Simulation summary

Sc7O8 in Fm-3m, spin-orbit: if heavy
functional: DFT-r2SCAN
phonon-limited resistivity at 300 K along the most conductive direction (r2SCAN, with any spin-orbit correction): 33.54 μΩ-cm
ρ_max/ρ_min over directions (r2SCAN, SOC-corrected where applicable): 1.00
ρ_ph(77 K) from Ziman's formula (r2SCAN, with any SOC correction): 2.45 μΩ-cm
r2SCAN phonon-limited temperature coefficient of resistivity α at 300 K with any correction for spin-orbit coupling: 0.423 % per K
r2SCAN Drude scattering time τ of electrons at 300 K, including any SOC correction: 6.8 fs
unscreened free-carrier plasma energy (r2SCAN meta-GGA, any SOC correction included): 4.63 eV

Li5BaYCdBi2Sb2 in P3m1
functional: r²SCANh
calculated min. direct gap: 0.84 eV
ρ_calc: 5.70 g/cm3
energy relative to the most stable decomposition products: 30 meV atom⁻¹

SnAu3Mg6 in P4/mmm, (0 0 1) surface plane
functional: DFT-PBEsol
surface formation energy: 0.7 J/m2

TiAlYBaO6 in Pc
functional: DFT-r2SCAN
calculated min. direct gap: 2.08 eV

SbAs in P63mc
functional: Meep, on r²SCAN with the gap of HSE06
polarization extinction ratio (PER) of the wire grid at 365 nm: 28.8 dB
transmission of the wire grid at 365 nm: 63 %

ordered Sr1.5Ca0.5MnO4 in P4mm
functional: r²SCAN+U
ρ_calc: 5.13 g/cm3
energy relative to the most stable decomposition products: 14 meV atom⁻¹

GeOsSe in Pmn21
functional: a learned potential, on a structure that the potential relaxed and DFT didn't
mean atomic volume of the structure optimised with a machine-learned potential and not with DFT: 17.15 Å^3/atom
MLIP formation energy (MLIP-relaxed structure, no DFT relaxation): -0.193 eV atom⁻¹
ΔE_MLIP vs. competing phases (MLIP-relaxed, not DFT-relaxed): 11 meV atom⁻¹

c-Zr3N4 in I-43d
functional: r²SCAN+rVV10
calculated min. direct gap: 0.99 eV
experiment: band gap = 1.6 eV (cubic (c-Zr3N4))

Ta2CSe2 in P-3m1, (0001) surface plane
functional: r²SCAN+D4
work function: 5.0 eV

Cu2Ag6Zn3Si2 in Pmma
functional: a learned potential, at 300 K with vibrations, on a structure that the potential relaxed and DFT didn't
finite-temperature volume V at 300 K (MLIP, vibrations included): 15.58 Å^3/atom

ZnGeTe2 in P3m1
functional: G₀W₀@r²SCAN
hole complexity factor (G0W0): 5.0
G₀W₀ quasiparticle hole mass in the direction of smallest mass: 0.38 m0
m_h* (G0W0, heaviest direction): 0.94 m0
assured Fermi surface complexity factor for holes from G0W0: 5.0
assured G0W0 hole DOS effective mass: 1.40 m0

AlInAuCuTe4 in I-4, temperature: 600, bands: hse06, carriers: electrons, doping: 19
functional: phonons at Γ and the response to a field (r²SCAN)
ε_static as supplied to AMSET: 14.7
effective energy of the polar optical phonons: 15 meV